First-principles data

Crystal  Space group  System  Functional  Remark  Result
cubic diamond (carbon)  -  germanium–magnesium complex (Ge_C–Mg_C), charge -1, spin 1/2, about Cs symmetry, nucleus: C with 4 C at 1.51 to 1.55 Å, 4.37 Å from the atom with the most spin, mean of 2 alike  DD-PBE0 on HSE06 geometries  -  isotropic ¹³C hyperfine coupling constant 15.7 MHz; anisotropic ¹³C HFC A_aniso (A∥ = A_iso + 2A_aniso) 1.19 MHz; atomic spin population (Voronoi partitioning) 0.013 electrons
monoclinic hafnia  P21/c  carbon–magnesium complex (C_O–Mg_Hf), charge 0, spin 1, on the O site with 3 Hf at a mean 2.08 Å, about C1 symmetry, nucleus: C with 1 O at 1.33 Å, 3 Hf at 2.34 to 2.74 Å and 1 Mg at 2.36 Å, part of the defect and with the most spin  DD-PBE0 on HSE06 geometries  the ground state is unsure  isotropic ¹³C hyperfine coupling constant 50.5 MHz; anisotropic ¹³C HFC A_aniso (A∥ = A_iso + 2A_aniso) -31.5 MHz; atomic spin population (Voronoi partitioning) 1.229 electrons
4H-silicon carbide  -  arsenic–magnesium complex (As_Si–Mg_Si), 4H polytype, charge +1, spin 1, on the hexagonal site of Si and the quasi-cubic site of Si, about Cs symmetry, nucleus: C with 4 Si at 1.88 to 1.89 Å, 2.88 Å from the atom with the most spin, mean of 2 alike  r²SCAN on HSE06 geometries  in a test radical the isotropic part was over 25% off the all-electron value  isotropic ¹³C hyperfine coupling constant 8.83 MHz; anisotropic ¹³C HFC A_aniso (A∥ = A_iso + 2A_aniso) 3.47 MHz
baddeleyite (zirconium dioxide)  -  carbon–germanium complex (C_O–Ge_Zr), charge -1, spin 1/2, on the O site with 4 Zr at a mean 2.21 Å, about C1 symmetry, nucleus: C with 1 Ge at 1.91 Å and 3 Zr at 2.32 to 2.50 Å, part of the defect and with the most spin  DFT-HSE06  this charge is never the stable one  isotropic ¹³C hyperfine coupling constant 46.5 MHz; anisotropic ¹³C HFC A_aniso (A∥ = A_iso + 2A_aniso) 61.5 MHz; atomic spin population (Voronoi partitioning) 0.733 electrons; net s-electron spin within the atom's projector augmented-wave sphere 0.019 electrons; l = 1 component of the spin population in the atom's PAW sphere 0.353 electrons
alpha-germanium  -  carbon-vacancy complex (C_Ge–Va_Ge), at the measured lattice, charge -2, spin 1, about Cs symmetry, nucleus: C with 3 Ge at 1.99 to 2.00 Å, part of the defect and with the most spin  DFT-HSE06  -  isotropic ¹³C hyperfine coupling constant 49.3 MHz; anisotropic ¹³C HFC A_aniso (A∥ = A_iso + 2A_aniso) 26.4 MHz; atomic spin population (Voronoi partitioning) 0.619 electrons; net s-electron spin within the atom's projector augmented-wave sphere 0.024 electrons; l = 1 component of the spin population in the atom's PAW sphere 0.307 electrons
h-BN  P63/mmc  C on N's site next to Mg on B's site, at the measured lattice, charge +1, spin 1/2, about Cs symmetry, nucleus: C with 2 B at 1.49 Å and 1 Mg at 2.10 Å, part of the defect, 2.69 Å from the atom with the most spin  DD-PBE0 on HSE06 geometries  -  isotropic ¹³C hyperfine coupling constant 27.9 MHz; anisotropic ¹³C HFC A_aniso (A∥ = A_iso + 2A_aniso) -35.9 MHz; atomic spin population (Voronoi partitioning) -0.107 electrons
HfZrO4  Pc  C on O's site next to Y on Zr's site, polar orthorhombic phase, Hf and Zr in alternate (001) planes, charge 0, spin 1/2, on the O site with 2 Hf and 1 Zr at a mean 2.11 Å, about C1 symmetry, nucleus: C with 1 O at 1.42 Å, 2 Hf at 2.17 to 2.21 Å, 1 Y at 2.52 Å and 1 Zr at 2.73 Å, part of the defect and with the most spin  DFT-HSE06  this charge is never the stable one  isotropic ¹³C hyperfine coupling constant 45.4 MHz; anisotropic ¹³C HFC A_aniso (A∥ = A_iso + 2A_aniso) 59.8 MHz; atomic spin population (Voronoi partitioning) 0.642 electrons; net s-electron spin within the atom's projector augmented-wave sphere 0.017 electrons; l = 1 component of the spin population in the atom's PAW sphere 0.318 electrons
zinc-blende GaAs  F-43m  C on As's site next to a vacancy of As, charge +1, spin 1/2, about Cs symmetry, nucleus: C with 4 Ga at 1.98 to 2.08 Å, part of the defect, 6.28 Å from the atom with the most spin  DD-PBE0 on HSE06 geometries  this charge is never the stable one  isotropic ¹³C hyperfine coupling constant 1.89 MHz; anisotropic ¹³C HFC A_aniso (A∥ = A_iso + 2A_aniso) 0.30 MHz; atomic spin population (Voronoi partitioning) 0.002 electrons